r2SCAN meta-GGA predicts that a neutral missing Be atom (v_Be) in zinc blende BePo (F4̄3m) (32 atoms/cell) has an average outward displacement of the defect's nearest neighbors of -0.085 Å and a maximum host-atom displacement of 0.085 Å.

r2SCAN meta-GGA predicts that a neutral missing Ir atom (v_Ir) in Y₂Ir₃Zn (R3̄m) (24 atoms/cell) has an average outward displacement of the defect's nearest neighbors of 0.003 Å and a maximum host-atom displacement of 0.066 Å.

r2SCAN meta-GGA gives a neutral Pd-on-Li antisite (Pd_Li) in LiPd₂ (Fd3̄m) (24 atoms/cell) an average outward displacement of the defect's nearest neighbors of -0.036 Å and a maximum host-atom displacement of 0.106 Å.

r2SCAN meta-GGA gives a neutral missing In atom (v_In) (site 1 of 2) in Sc₃In₂AlN₆ (Pmm2) (48 atoms/cell) an average outward displacement of the defect's nearest neighbors of 0.098 Å and a maximum host-atom displacement of 0.126 Å.

r2SCAN meta-GGA predicts that a neutral Hf-on-Ti antisite (Hf_Ti) in HfWTi₂O₈ (C2) (36 atoms/cell) has an average outward displacement of the defect's nearest neighbors of 0.062 Å and a maximum host-atom displacement of 0.132 Å.

r2SCAN meta-GGA gives a neutral missing Co atom (v_Co) in Co₂Pd₃ (R3̄m) (35 atoms/cell) an average outward displacement of the defect's nearest neighbors of 0.042 Å.

r2SCAN meta-GGA predicts that a neutral Ir-on-Al antisite (Ir_Al) in Zr₂Ir₂NiCuAl₂ (P4̄m2) (32 atoms/cell) has an average outward displacement of the defect's nearest neighbors of 0.066 Å and a maximum host-atom displacement of 0.407 Å.

r2SCAN meta-GGA predicts that a neutral Ge vacancy in Sn2GeSi (Ama2) (32-atom cell) has an average outward displacement of the defect's nearest neighbors of -0.491 Å and a maximum host-atom displacement of 1.990 Å.

r2SCAN meta-GGA predicts that a neutral Sn vacancy (next to 5 Sb and 1 Te) in Sn4Sb3Te (Cmmm) (32-atom cell) has an average outward displacement of the defect's nearest neighbors of 0.019 Å and a maximum host-atom displacement of 0.256 Å.

r2SCAN meta-GGA predicts that a neutral missing La atom (v_La) (14-fold site) in La₃Rh₂In₃ (P1̄) (32 atoms/cell) has an average outward displacement of the defect's nearest neighbors of -0.041 Å and a maximum host-atom displacement of 0.174 Å.

r2SCAN meta-GGA predicts that a neutral missing P atom (v_P) in YbRu₂P₂ (I4/mmm) (25 atoms/cell) has an average outward displacement of the defect's nearest neighbors of 0.069 Å and a maximum host-atom displacement of 0.093 Å.

r2SCAN meta-GGA predicts that a neutral missing Cd atom (v_Cd) (site 1 of 2) in CdZn₂S₃ (Cm) (36 atoms/cell) has an average outward displacement of the defect's nearest neighbors of -0.184 Å and a maximum host-atom displacement of 0.267 Å.